DFT results

We ran DFT (r2SCAN) on Ti3VGa2 [Cmmm] and found that its mean spins by Hirshfeld partitioning (V) is 1.58 μB. We ran DFT (r2SCAN) on Zr2CrIn [P4/mmm] and found that its mean spins by Hirshfeld partitioning (Cr) is 1.57 μB. We ran DFT (r2SCAN) on ZrTi3Fe4 [P4/mmm] and found that its mean spins by Hirshfeld partitioning (Fe) is 1.70 μB. We ran DFT (r2SCAN) on Sc3FeAl3Sn2 [P-62m] (remark: The state that began with all its spins parallel has lost its moments, and lies 46 meV per spin above this order in r2SCAN, which is far less than parallel spins do in the model. So its spins don't follow the model, and none of these values can be relied on) and found that its mean spins by Hirshfeld partitioning (Fe) is 1.46 μB. When Y12Co6Sn [Im-3] is calculated with DFT (r2SCAN), the mean spins by Hirshfeld partitioning (Co) is 0.82 μB. We ran DFT (r2SCAN) on Ni2FeS4 [Fd-3m] and found that its mean spins by Hirshfeld partitioning (Fe) is 3.27 μB. We ran DFT (r2SCAN) on TiVCu4Zn2 [P4/mmm] and found that its mean spins by Hirshfeld partitioning (V) is 1.71 μB. When Y3FeAl3Ge2 [P-62m] is calculated with DFT (r2SCAN), the mean spins by Hirshfeld partitioning (Fe) is 1.99 μB. We ran DFT (r2SCAN) on Sc12Co6Al [Im-3] and found that its mean spins by Hirshfeld partitioning (Co) is 0.72 μB. When HfTaMnFe [P4mm] is calculated with DFT (r2SCAN), the mean spins by Hirshfeld partitioning (Fe) is 0.96 μB. We ran DFT (r2SCAN) on V3Fe [Pm-3n] (remark: With all its spins parallel, the crystal lies 24 meV per spin above this order in r2SCAN, which is far more than in the model. So its spins don't follow the model, and none of these values can be relied on) and found that its mean spins by Hirshfeld partitioning (Fe) is 1.56 μB. When VRuPt2 [P4/mmm] is calculated with DFT (r2SCAN), the mean spins by Hirshfeld partitioning (V) is 1.10 μB. We ran DFT (r2SCAN) on ScTaFeRu [F-43m] (remark: The state that began with all its spins parallel has lost its moments, and lies 9.5 meV per spin above this order in r2SCAN, which is far less than parallel spins do in the model. So its spins don't follow the model, and none of these values can be relied on) and found that its mean spins by Hirshfeld partitioning (Fe) is 0.93 μB. We ran DFT (r2SCAN) on Sc8Fe2Ag [Imm2] and found that its mean spins by Hirshfeld partitioning (Fe) is 2.24 μB. When La4FeAg [C2/c] is calculated with DFT (r2SCAN), the mean spins by Hirshfeld partitioning (Fe) is 2.06 μB. When Sc6VBi2 [P-62m] is calculated with DFT (r2SCAN), the mean spins by Hirshfeld partitioning (V) is 2.20 μB.